First-principles data

Formula & Symmetry & Case & Theory & Remark & Result \\
\hline
Ga$_{2}$O$_{3}$ with an amorphous structure & - & Ga atom (with a share of the trapped electrons; neighbours O at 1.87, 1.91, 1.96 and 1.99 Å; nearest metal Ga at 2.64 Å; 1.67 Å from the defect) at an O vacancy (charge 0; the missing O was bonded to 3 Ga; nearest metals Ga at 1.7 Å, Ga at 1.7 Å, Ga at 2.1 Å, Ga at 3.1 Å and Ga at 3.2 Å) & HSE06 ΔSCF on r²SCAN geometries & not checked against measurements; a learned potential made the glass & Ga 2p XPS binding energy shift vs. the mean over Ga atoms in the defect-free film -0.93 eV \\
surface step Ni(PF$_{3}$)(ads) → Ni(ads) + PF$_{3}$(ads) on NiAl(100) with Al termination & - & - & harmonic transition-state theory on rev-vdW-DF2 & this method missed its lab check on barriers; only an estimate, as no saddle converged & log10 of the forward rate constant in s⁻¹ at 200 °C 1.1; log10 of the forward rate constant in s⁻¹ at 300 °C 3.2; log10 of the forward rate constant in s⁻¹ at 400 °C 4.6; log10 of the backward rate constant in site⁻¹ s⁻¹ at 300 °C and unit coverages -2.3 \\
aqueous Si(OH)$_{3}$-F + H2O reaction (Si-F cleavage) & - & 4 additional explicit water molecules, pure water, associative mechanism & LC-ωPBE-D3(BJ)/SMD//B3LYP-D4 & this method missed its lab check & Gibbs free energy of the reactant complex relative to the separated reactants at 25 °C 11.9 kJ mol⁻¹; Gibbs free energy of the first transition state (Si-O bond formation) relative to the separated reactants at 25 °C 45.7 kJ mol⁻¹; Gibbs energy change from the separated reactants to the first intermediate (adduct) at 25 °C 31.9 kJ mol⁻¹; Gibbs free energy of the second intermediate (adduct) relative to the separated reactants at 25 °C 46.5 kJ mol⁻¹; Gibbs free energy of TS3 (Si-F bond cleavage) relative to the separated reactants at 25 °C 72.4 kJ mol⁻¹; Gibbs free energy change from the separated reactants to the product complex at 25 °C 28.4 kJ mol⁻¹ \\
gas-phase silylation Cu(dmap)2 + SiH2Cl2 → Cu(SiHCl2)(dmap) + Hdmap & - & Hdmap: 1-dimethylamino-2-propanol, dmap: 1-dimethylamino-2-propoxide & PW6B95-D3(BJ)//ωB97X-D3(BJ) & not checked against measurements & H(TS) − H(separated reactants) at 298 K, doublet path, step 1 of 2 31.2 kJ mol⁻¹ \\
amorphous In-Ga-Zn-O (In:Ga:Zn = 1:1:2) & - & H atom (neighbours Zn at 1.76 Å (which has 3 O), In at 2.02 Å (5 O), In at 2.37 Å (5 O); nearest O at 2.66 and 2.77 Å) at an O vacancy holding two H (charge +2; as one H on metal and a hydroxyl; the missing O was bonded to 2 In and 2 Zn; nearest metals Zn at 1.9 Å, In at 2.2 Å, In at 2.5 Å, Zn at 2.6 Å and Ga at 3.3 Å) & LAK on r²SCAN geometries & such values missed their lab check, which had only other elements; a learned potential made the glass & ²H QCC (C_Q) 0.040 MHz; η (EFG) 0.17 \\
CaO & Fm-3m & in shear on (111) along [11-2], other stresses relaxed & r²SCAN & not checked against measurements; approximate; only a few wavevectors were tested & Cauchy stress at the first lattice instability (soft-phonon type) 15.2 GPa; engineering shear strain γ at first instability 19.2 % \\
amorphous In-Ga-Zn oxide (In:Ga:Zn = 5:1:3) & - & In atom (bonded to 5 O and 1 H; to 5 O without the defect; 1.90 Å from the defect) at interstitial H (charge -1; as H on metal; nearest metals In at 1.8 Å, In at 1.9 Å, Zn at 2.7 Å, Zn at 3.4 Å and In at 3.4 Å) & r²SCAN & not checked against measurements; a learned potential made the glass; usually not the lowest form at this charge; includes a lasting rearrangement of the glass; without the cell's charged background, about 0.2 eV higher per unit of positive charge; with the core hole its sign may differ & initial-state ΔBE(In 1s) vs. the In mean in the defect-free film 0.00 eV; change in the atom's initial-state In 1s binding energy on introducing the defect -0.08 eV \\
cubic SrTiO$_{3}$ (Pm-3m) containing 2.1×10²¹ cm⁻³ substitutional Ta on Ti sites (12.5% site fraction) & - & neutral dopants arranged periodically, fixed undoped r2SCAN cell, without spin-orbit interaction & r²SCAN & the same calculation in HSE06 missed its lab check; forms that distort the whole host were lower & Fermi energy measured from the top of the valence band 2.769 eV; electron effective mass from the plasma frequency 0.753 m_e; unscreened plasma frequency 1.96 eV \\
the aqueous cleavage of the Si-Si bond of SiF3-SiH(SiH3)2 (a cluster model of silicon) by water & - & 3 further explicit waters, in pure water, associative path & LC-ωPBE-D3(BJ)/SMD//B3LYP-D4 & this method missed its lab check; the change with temperature is unreliable & log10 of the pseudo-first-order Eyring rate constant per bond in s⁻¹ at 80 °C in pure water -2.2; log10 of the pseudo-first-order Eyring rate constant per bond in s⁻¹ at 160 °C in pure water -0.9 \\
atomic O adsorbed on Al-terminated γ-TiAl(110) precovered with 13.9 N per nm² & - & 1.37 nm² cell & r²SCAN+rVV10//rev-vdW-DF2 & the same calculation in rev-vdW-DF2 missed its lab check on clean surfaces; the surface itself rearranges; the layer rearranges into a lower form than its reference; an adsorbed state may be short-lived; the layer has a lower arrangement that the search missed; may include a further rebuilding of the surface; the slab's lower magnetic state isn't used & E$_{f}$ (vs. H$_{2}$O(g), H$_{2}$(g)) -3.01 eV; adsorption energy penalty vs. the clean surface (positive = weaker binding) -0.93 eV \\
the reaction CH3C(O)2CHC(CH3)O* → CH3C(O)2CHC(CH2)O* + H* on Ir(100) & - & - & optB88-vdW//rev-vdW-DF2 & the same calculation in rev-vdW-DF2 missed its lab check & transition-state energy relative to the adsorbed reactant 0.46 eV \\
amorphous-phase Zn$_{2}$SiO$_{4}$ & - & reaction Zn-O + HF → Zn-F + H-O of one molecule with one Zn-O bond, representative Zn–O bond of 1.95 Å, attacked Zn 4-coordinated by O, leaving O bonded to 1 Si and 2 Zn at 109° and 135° to the bond, product state & r²SCAN+rVV10 & a learned potential made the glass; other bonds change too; the attacked bond doesn't fully break & net charge on the attacked Zn by Bader partitioning 1.41 e; Bader charge of the leaving oxygen -1.44 e; Bader charge on the F atom of the molecule -0.76 e; Bader charge on the transferred H atom 0.66 e \\
amorphous GaZnO_x (Ga/Zn = 1/1) & - & O atom (bonded to 2 Ga and 2 Zn; 2.88 Å from the defect) at interstitial H (charge -1; as a hydroxyl; nearest metals Zn at 2.5 Å, Zn at 2.6 Å, Zn at 3.0 Å, Ga at 3.0 Å and Zn at 3.2 Å) & r²SCAN & such values missed their lab check; a learned potential made the glass; metals trap two of the electrons & NQCC C_Q for ¹⁷O -3.82 MHz; η (EFG) 0.39 \\
amorphous In-Ga-Zn-O (In:Ga:Zn = 2:1:2) & - & O atom (bonded to 2 In and 2 Zn; 3.37 Å from the defect) at an O vacancy holding one H (charge -1; as H on metal; the missing O was bonded to 3 In and 1 Zn; nearest metals In at 1.8 Å, In at 2.2 Å, Zn at 2.2 Å, In at 2.3 Å and Zn at 3.7 Å) & HSE06 on r²SCAN geometries & such values missed their lab check; a learned potential made the glass; it may ionize in a larger cell; metals trap two of the electrons, and in HSE06 such forms are almost never as stable as charge +1 & NQCC C_Q for ¹⁷O -1.96 MHz \\
bare (110) surface of rutile SnO$_{2}$ & - & O atom (in C5H7O2; bonded to C, and to Sn of the surface; one of 2 alike) of reacted acetylacetone (enol) (split into C5H7O2 (on Sn) and H (on O)), adsorbed at a surface density of 0.78 × 10¹⁴ per cm² & r²SCAN on r²SCAN+rVV10 geometries & other products may be lower & O Bader charge (ground state) -1.24 e; O Bader charge (core-hole state, incl. hole charge) -0.74 e; adsorbate's uptake of Bader electrons in response to core ionisation (overstates the charge transfer) 0.23; initial-state O 1s CLS range over like atoms (max − min) 0.09 eV \\
H-covered AlN(000-1) & - & reaction AlCH3(g) + H* → AlH(CH3)* (insertion in a surface bond) at a surface N atom, H on three top atoms in four, 1.00 nm² cell & r²SCAN+rVV10 & charges from the smooth valence density & Bader atomic charge on the reacting N centre at the saddle point -2.15 e; Bader atomic charge on the reacting H centre at the saddle point -0.28 e; Bader atomic charge on the reacting Al centre at the saddle point 1.64 e \\